Q: What does r2SCAN meta-GGA give for interstitial oxygen in low-density amorphous InGaZnO₄ (4.75 g/cm³) (mean value over the sites) (remark: a learned potential made the glass; not checked against measurements, and a related check on crystals missed; the RPA puts such levels lower in energy)?
A: The E_CBM - E(0/-2) is 0.97 eV.